Relaxed structures from a DFT study of a free-standing (011) film of 12 cation layers cut from antipolar orthorhombic (Pbca) Hf0.5Zr0.5O2; indexed on a 10.0 × 5.2 × 5.1 Å cell, Hf and Zr in alternate planes, bare

They can include metastable forms, forms that only their symmetry keeps from distorting, and reference structures, such as a clean host or a free molecule. Many lattices were held, and may come from another functional. Learned potentials proposed many of the starting structures, and made any amorphous part.

A film (24 Hf, 96 O and 24 Zr atoms), relaxed in r2SCAN+rVV10:
144
Lattice="7.2856 0 0 0 10.0227 0 0 0 35.5" pbc="T T F"
O 1.266 0.627 6.976
O 1.431 5.965 7.028
O 6.137 3.046 7.495
O 5.057 5.399 7.583
O 4.865 0.452 7.655
O 5.877 7.914 7.726
Zr 3.246 6.29 7.765
Zr 2.897 1.268 7.88
Hf 6.8 1.291 7.917
Hf 6.932 6.266 7.915
O 3.21 3.216 8.067
O 3.055 8.12 8.482
O 1.108 1.975 9.094
Zr 5.036 3.778 9.081
Zr 5.02 8.937 9.247
O 7.035 4.778 9.381
O 3.157 5.334 9.483
O 0.531 7.151 9.526
O 7.015 9.773 9.484
O 3.235 0.245 9.644
O 5.711 1.991 9.757
Hf 1.661 3.758 9.808
Hf 1.599 8.841 9.837
O 5.102 7.111 10.331
O 3.241 2.958 10.713
Zr 6.88 6.144 11.213
Zr 6.872 1.176 11.255
O 5.264 4.767 11.327
O 5.155 9.771 11.316
O 1.502 0.222 11.394
O 1.604 5.242 11.427
O 2.448 7.875 11.364
O 0.512 2.986 11.473
Hf 3.567 6.124 11.482
Hf 3.528 1.161 11.578
O 7.052 7.929 12.218
O 5.199 2.048 12.427
Zr 1.49 3.853 13.114
O 3.445 4.772 13.143
O 4.373 7.118 13.129
Zr 1.485 8.866 13.11
O 2.466 2.061 13.244
O 7.025 5.257 13.164
O 7.118 0.225 13.253
Hf 5.395 3.858 13.31
Hf 5.412 8.879 13.278
O 3.479 9.776 13.251
O 1.652 7.088 14.084
O 7.083 2.933 14.177
Zr 3.372 1.169 14.928
Zr 3.408 6.171 14.878
O 5.297 0.226 14.97
O 4.378 2.939 15.024
O 6.254 7.91 14.961
O 1.626 9.795 15.011
O 1.743 4.787 15.065
O 5.372 5.244 15.055
Hf 0.011 6.161 15.124
Hf 7.257 1.165 15.167
O 3.534 7.939 15.891
O 1.679 2.107 15.97
Zr 5.25 3.854 16.72
Zr 5.281 8.863 16.691
O 6.256 2.081 16.849
O 7.188 4.779 16.785
O 3.519 5.246 16.817
O 0.839 7.128 16.804
O 3.619 0.226 16.89
O 7.255 9.796 16.888
Hf 1.869 3.86 16.99
Hf 1.896 8.871 16.954
O 5.416 7.095 17.714
O 3.568 2.904 17.774
Zr 7.135 1.164 18.547
Zr 7.161 6.175 18.513
O 1.787 0.232 18.609
O 2.74 7.912 18.622
O 5.4 9.796 18.632
O 0.872 2.929 18.666
O 5.501 4.782 18.705
O 1.856 5.243 18.71
Hf 3.748 1.153 18.81
Hf 3.783 6.161 18.778
O 0.019 7.945 19.519
O 5.448 2.112 19.599
Zr 1.771 8.852 20.337
Zr 1.734 3.855 20.376
O 3.669 4.78 20.441
O 4.618 7.119 20.445
O 0.106 0.228 20.513
O 2.745 2.087 20.504
O 7.276 5.241 20.459
O 3.744 9.802 20.524
Hf 5.623 3.863 20.623
Hf 5.661 8.866 20.572
O 1.899 7.067 21.318
O 0.047 2.912 21.406
O 5.562 0.247 22.244
Zr 3.618 1.155 22.215
Zr 3.632 6.175 22.194
O 6.532 7.927 22.23
O 4.629 2.935 22.335
O 5.598 5.252 22.348
O 1.899 9.801 22.267
Hf 0.252 1.152 22.403
O 1.997 4.771 22.363
Hf 0.26 6.16 22.389
O 3.782 8.003 23.062
O 1.932 2.118 23.273
Zr 5.493 8.848 23.924
Zr 5.464 3.896 24.008
O 1.199 7.078 24.011
O 6.551 2.114 24.112
O 0.153 4.778 24.066
O 0.248 9.8 24.103
O 3.859 0.256 24.2
O 3.755 5.258 24.199
Hf 2.16 8.867 24.24
Hf 2.14 3.883 24.301
O 5.75 7.036 24.785
O 3.872 2.888 25.161
Zr 0.143 1.182 25.669
Zr 0.083 6.279 25.702
O 3.29 8.001 25.719
O 5.759 9.789 25.859
O 2.029 0.244 25.989
O 1.162 2.906 25.95
O 5.837 4.708 26.012
O 2.02 5.241 26.093
Hf 3.997 1.081 26.236
Hf 3.974 6.235 26.386
O 0.559 8.087 26.405
O 5.889 1.935 26.999
O 5.728 6.831 27.433
Zr 2.088 3.751 27.608
Zr 2.204 8.735 27.618
Hf 6.093 8.761 27.59
Hf 5.766 3.759 27.707
O 3.065 2.074 27.757
O 4.165 9.58 27.832
O 3.972 4.625 27.915
O 2.829 6.969 27.979
O 0.266 4.094 28.458
O 0.413 9.414 28.524

A film (24 Hf, 96 O and 24 Zr atoms), relaxed in r2SCAN+rVV10:
144
Lattice="7.2856 0 0 0 10.0227 0 0 0 35.5" pbc="T T F"
O 1.259 0.642 7.011
O 1.423 5.968 7.065
O 6.13 3.055 7.538
O 5.05 5.406 7.631
O 4.859 0.459 7.692
Zr 3.237 6.291 7.806
O 5.876 7.922 7.762
Zr 2.891 1.277 7.919
Hf 6.792 1.301 7.955
Hf 6.927 6.271 7.954
O 3.201 3.225 8.11
O 3.05 8.124 8.517
O 1.101 1.978 9.138
Zr 5.029 3.785 9.129
Zr 5.016 8.942 9.283
O 7.03 4.784 9.422
O 3.15 5.339 9.525
O 7.01 9.778 9.521
O 0.527 7.156 9.563
O 3.23 0.249 9.68
O 5.703 1.996 9.797
Hf 1.654 3.762 9.849
Hf 1.595 8.847 9.874
O 5.097 7.116 10.369
O 3.236 2.963 10.753
Zr 6.867 1.179 11.292
Zr 6.876 6.149 11.251
O 1.497 0.226 11.432
O 5.258 4.771 11.364
O 2.442 7.88 11.4
O 5.149 9.775 11.354
O 0.505 2.99 11.513
O 1.598 5.247 11.468
Hf 3.56 6.129 11.521
Hf 3.522 1.165 11.616
O 7.046 7.933 12.257
O 5.194 2.052 12.466
Zr 1.479 8.869 13.147
Zr 1.484 3.856 13.154
O 3.44 4.775 13.182
O 7.017 5.261 13.201
O 4.366 7.123 13.168
O 7.111 0.229 13.29
O 2.46 2.064 13.282
Hf 5.389 3.861 13.348
Hf 5.405 8.883 13.316
O 3.473 9.78 13.289
O 1.646 7.091 14.122
O 7.076 2.936 14.214
Zr 3.402 6.175 14.916
O 5.29 0.229 15.008
Zr 3.365 1.171 14.966
O 6.246 7.913 14.999
O 1.619 9.797 15.049
O 4.372 2.942 15.061
O 1.738 4.791 15.102
O 5.367 5.247 15.093
Hf 7.25 1.167 15.204
Hf 0.005 6.165 15.163
O 3.526 7.94 15.933
O 1.672 2.109 16.006
Zr 5.273 8.866 16.731
Zr 5.246 3.855 16.756
O 7.182 4.782 16.821
O 0.832 7.132 16.842
O 3.61 0.229 16.93
O 6.251 2.082 16.883
O 3.514 5.248 16.852
O 7.247 9.798 16.927
Hf 1.861 3.862 17.025
Hf 1.888 8.874 16.995
O 3.56 2.905 17.811
O 5.41 7.1 17.755
Zr 7.124 1.166 18.583
Zr 7.158 6.177 18.556
O 1.776 0.232 18.652
O 0.862 2.931 18.701
O 5.498 4.789 18.738
O 1.85 5.245 18.74
O 2.727 7.91 18.664
O 5.388 9.795 18.674
Hf 3.776 6.162 18.804
Hf 3.738 1.157 18.853
O 5.444 2.114 19.624
O 0.007 7.947 19.566
Zr 1.724 3.858 20.409
Zr 1.755 8.853 20.383
O 2.733 2.084 20.54
O 3.664 4.781 20.466
O 7.28 5.249 20.497
O 4.6 7.129 20.486
O 0.086 0.231 20.555
Hf 5.654 8.874 20.614
O 3.731 9.8 20.574
Hf 5.628 3.866 20.652
O 0.043 2.918 21.446
O 1.89 7.076 21.377
Zr 3.628 6.186 22.196
O 5.537 0.24 22.303
Zr 3.595 1.153 22.261
O 4.651 2.915 22.343
O 6.506 7.925 22.283
O 1.867 9.772 22.319
Hf 0.24 1.147 22.446
O 1.993 4.776 22.392
O 5.611 5.25 22.37
Hf 0.255 6.159 22.475
O 3.749 7.962 23.192
O 1.924 2.105 23.275
Zr 5.518 3.877 24.011
Zr 5.47 8.846 23.964
O 0.162 4.787 24.14
O 1.172 7.09 24.087
O 0.216 9.859 24.146
O 3.77 0.23 24.246
O 6.595 2.135 24.171
O 3.785 5.231 24.164
Hf 2.124 3.859 24.3
Hf 2.089 8.885 24.338
O 5.716 7.02 24.845
O 3.894 2.858 25.094
Zr 0.103 1.188 25.774
Zr 0.185 6.392 25.94
O 3.125 7.903 25.904
O 5.575 9.853 25.876
O 1.255 2.863 26.046
O 5.787 4.684 26.043
O 2.071 5.213 25.959
O 2.008 0.288 26.14
Hf 4.114 6.175 26.068
O 0.388 8.398 26.192
Hf 3.911 1.159 26.278
O 5.858 1.921 27.017
O 5.684 6.938 27.368
Zr 1.979 4.023 27.621
Zr 1.899 8.616 27.639
Hf 5.867 8.857 27.606
Hf 5.472 3.735 27.738
O 3.444 2.556 27.804
O 3.858 5.057 27.832
O 1.387 6.723 27.809
O 3.944 9.518 27.945
O 0.061 4.031 28.375
O 0.24 9.504 28.489

A film (24 Hf, 96 O and 24 Zr atoms), relaxed in r2SCAN+rVV10:
144
Lattice="7.2856 0 0 0 10.0227 0 0 0 35.9" pbc="T T F"
O 1.105 1.815 7.006
O 1.596 5.963 7.53
O 5.046 0.377 7.944
Zr 2.733 1.275 8.088
O 5.227 4.974 8.072
Zr 3.527 6.254 8.141
O 5.518 7.511 8.062
O 1.346 9.649 8.153
Hf 7.03 1 8.25
Hf 7.022 6.16 8.319
O 3.264 3.129 8.612
O 3.148 7.943 9.046
O 1.152 1.877 9.539
Zr 4.935 8.933 9.601
O 5.903 2.094 9.825
Zr 4.947 3.814 9.813
O 7.115 4.694 9.75
O 3.247 5.325 9.891
O 0.452 7.178 9.88
O 6.904 9.728 9.937
O 3.303 0.277 9.951
Hf 1.573 8.902 10.063
Hf 1.706 3.727 10.164
O 5.141 7.119 10.796
O 3.305 2.986 11.152
Zr 6.876 1.181 11.564
Zr 6.907 6.184 11.601
O 1.499 0.219 11.72
O 5.293 4.769 11.711
O 2.427 7.891 11.731
O 5.12 9.794 11.676
O 0.56 2.961 11.827
O 1.617 5.235 11.775
Hf 3.493 1.117 11.93
Hf 3.542 6.211 11.871
O 7.039 7.924 12.631
O 5.235 2.085 12.668
Zr 1.486 8.86 13.443
Zr 1.508 3.859 13.467
O 3.456 4.793 13.507
O 7.031 5.249 13.532
O 4.366 7.144 13.537
O 7.122 0.242 13.587
O 2.476 2.063 13.612
Hf 5.415 8.896 13.648
O 3.48 9.792 13.617
Hf 5.402 3.846 13.69
O 1.652 7.088 14.447
O 7.084 2.925 14.529
Zr 3.407 6.172 15.249
O 5.301 0.234 15.327
Zr 3.362 1.166 15.297
O 6.256 7.918 15.336
O 4.395 2.928 15.371
O 1.744 4.782 15.428
O 5.377 5.243 15.426
O 1.624 9.79 15.365
Hf 7.262 1.158 15.519
Hf 0.013 6.166 15.489
O 1.678 2.104 16.333
O 3.533 7.94 16.264
Zr 5.255 3.853 17.086
Zr 5.283 8.86 17.055
O 6.261 2.082 17.207
O 7.191 4.779 17.151
O 3.521 5.241 17.183
O 0.843 7.126 17.17
O 7.257 9.797 17.249
O 3.62 0.225 17.254
Hf 1.897 8.871 17.315
Hf 1.868 3.859 17.353
O 3.571 2.898 18.129
O 5.418 7.095 18.081
Zr 7.136 1.162 18.905
Zr 7.163 6.174 18.878
O 1.788 0.231 18.971
O 0.874 2.927 19.029
O 2.738 7.91 18.987
O 5.402 9.795 18.995
O 5.502 4.78 19.068
O 1.857 5.241 19.073
Hf 3.784 6.161 19.142
Hf 3.75 1.151 19.173
O 0.02 7.943 19.885
O 5.449 2.112 19.959
Zr 1.735 3.852 20.738
Zr 1.772 8.851 20.7
O 3.67 4.778 20.803
O 7.277 5.239 20.821
O 4.619 7.118 20.809
O 0.107 0.227 20.875
O 2.747 2.086 20.866
Hf 5.663 8.866 20.936
O 3.745 9.801 20.887
Hf 5.624 3.861 20.985
O 1.9 7.066 21.682
O 0.048 2.91 21.769
O 5.562 0.246 22.607
Zr 3.619 1.153 22.579
Zr 3.632 6.174 22.555
O 6.532 7.926 22.594
O 1.9 9.799 22.63
O 4.631 2.933 22.697
O 1.998 4.769 22.725
O 5.599 5.251 22.71
Hf 0.253 1.15 22.765
Hf 0.261 6.158 22.752
O 3.782 8.001 23.426
O 1.934 2.116 23.635
Zr 5.494 8.845 24.288
Zr 5.465 3.894 24.369
O 0.154 4.777 24.428
O 1.198 7.076 24.374
O 6.551 2.111 24.475
O 0.248 9.798 24.466
O 3.86 0.253 24.563
O 3.756 5.256 24.561
Hf 2.16 8.864 24.603
Hf 2.141 3.881 24.663
O 5.749 7.033 25.148
O 3.872 2.885 25.523
Zr 0.143 1.179 26.032
Zr 0.083 6.277 26.065
O 3.29 8 26.082
O 5.76 9.786 26.224
O 1.161 2.904 26.311
O 2.029 0.241 26.353
O 5.838 4.704 26.372
O 2.019 5.239 26.454
Hf 3.997 1.078 26.6
Hf 3.975 6.232 26.745
O 0.559 8.085 26.768
O 5.889 1.932 27.365
O 5.729 6.827 27.793
Zr 2.087 3.749 27.969
Zr 2.206 8.73 27.982
Hf 6.093 8.757 27.956
O 3.062 2.07 28.118
Hf 5.767 3.757 28.068
O 4.166 9.577 28.2
O 3.972 4.621 28.273
O 2.83 6.965 28.341
O 0.268 4.094 28.819
O 0.414 9.403 28.894

A film (24 Hf, 96 O and 24 Zr atoms), relaxed in r2SCAN+rVV10:
144
Lattice="7.2856 0 0 0 10.0227 0 0 0 35.6" pbc="T T F"
O 1.277 0.644 6.994
O 1.438 5.954 7.059
O 6.146 3.048 7.532
O 5.066 5.4 7.623
O 4.876 0.452 7.684
Zr 3.251 6.279 7.8
O 5.9 7.916 7.757
Zr 2.906 1.273 7.908
Hf 6.81 1.294 7.945
Hf 6.943 6.261 7.948
O 3.219 3.22 8.099
O 3.069 8.113 8.509
O 1.121 1.972 9.126
Zr 5.046 3.776 9.124
Zr 5.034 8.935 9.273
O 7.047 4.775 9.417
O 3.168 5.331 9.52
O 7.031 9.771 9.513
O 0.548 7.146 9.557
O 3.247 0.241 9.669
O 5.724 1.987 9.79
Hf 1.672 3.755 9.841
Hf 1.614 8.837 9.867
O 5.117 7.108 10.362
O 3.259 2.954 10.739
Zr 6.893 6.142 11.243
Zr 6.887 1.171 11.286
O 5.17 9.767 11.345
O 1.519 0.219 11.424
O 5.277 4.763 11.358
O 2.463 7.873 11.394
O 0.529 2.981 11.505
O 1.618 5.238 11.461
Hf 3.58 6.122 11.516
Hf 3.544 1.157 11.605
O 7.067 7.927 12.249
O 5.215 2.045 12.458
Zr 1.506 3.85 13.145
Zr 1.501 8.863 13.139
O 3.461 4.769 13.176
O 7.038 5.254 13.194
O 4.389 7.116 13.162
O 7.134 0.223 13.284
O 2.484 2.059 13.271
Hf 5.41 3.854 13.343
Hf 5.428 8.876 13.308
O 3.495 9.774 13.281
O 1.668 7.086 14.115
O 7.099 2.93 14.207
Zr 3.424 6.169 14.912
O 5.313 0.222 15.001
Zr 3.388 1.166 14.955
O 6.269 7.907 14.993
O 1.642 9.791 15.042
O 4.395 2.936 15.054
O 1.759 4.786 15.096
O 5.388 5.241 15.088
Hf 7.273 1.162 15.201
Hf 0.026 6.158 15.153
O 3.55 7.934 15.927
O 1.696 2.106 15.996
Zr 5.299 8.861 16.721
Zr 5.265 3.85 16.754
O 7.204 4.777 16.815
O 3.535 5.245 16.849
O 0.852 7.127 16.836
O 3.636 0.22 16.92
O 6.27 2.074 16.882
O 7.273 9.793 16.924
Hf 1.885 3.858 17.018
Hf 1.913 8.867 16.988
O 3.583 2.897 17.799
O 5.434 7.096 17.75
Zr 7.174 6.171 18.54
O 1.802 0.229 18.642
Zr 7.151 1.159 18.589
O 0.881 2.927 18.686
O 5.514 4.778 18.736
O 1.873 5.24 18.743
O 2.746 7.906 18.66
O 5.418 9.785 18.668
Hf 3.768 1.147 18.833
Hf 3.801 6.162 18.814
O 5.462 2.108 19.623
O 0.037 7.93 19.58
Zr 1.746 3.843 20.398
Zr 1.782 8.868 20.38
O 2.766 2.082 20.506
O 3.685 4.772 20.474
O 0.003 5.238 20.478
O 4.635 7.121 20.482
O 0.122 0.227 20.566
Hf 5.684 8.862 20.607
O 3.759 9.792 20.561
Hf 5.643 3.851 20.661
O 0.065 2.895 21.421
O 1.922 7.107 21.408
Zr 3.627 1.176 22.221
Zr 3.643 6.127 22.227
O 5.574 0.259 22.262
O 6.505 7.906 22.313
O 1.904 9.803 22.315
O 4.663 2.926 22.351
O 1.958 4.775 22.356
O 5.635 5.249 22.391
Hf 0.277 6.146 22.391
Hf 0.258 1.177 22.496
O 1.968 2.16 23.253
O 3.826 7.906 23.254
Zr 5.508 8.924 23.937
Zr 5.463 3.882 24.078
O 0.158 4.796 24.083
O 3.734 5.154 24.081
O 1.117 7.106 24.106
O 3.828 0.252 24.183
O 6.534 2.111 24.164
O 0.267 9.791 24.2
Hf 2.132 3.877 24.322
Hf 2.194 8.864 24.267
O 3.811 2.917 25.224
O 5.871 7.516 25.384
Zr 0.173 6.238 25.731
O 5.638 9.985 25.776
O 2.036 0.21 25.902
Zr 0.106 1.136 25.879
O 1.113 2.892 25.949
O 2.987 7.902 25.987
O 5.9 4.804 26.052
Hf 3.971 1.144 26.24
O 1.987 5.204 26.297
O 5.704 2.138 27.043
O 0.559 7.658 27.072
Hf 3.546 6.39 27.224
Hf 5.947 8.599 27.275
Zr 1.955 3.549 27.696
Zr 2.08 9.022 27.676
O 4.135 9.552 27.743
O 0.153 10.008 27.739
O 2.775 1.79 27.822
Hf 5.713 3.932 27.773
O 5.383 6.768 27.902
O 3.786 4.475 28.167
O 0.22 3.982 28.591
O 2.635 7.341 28.606
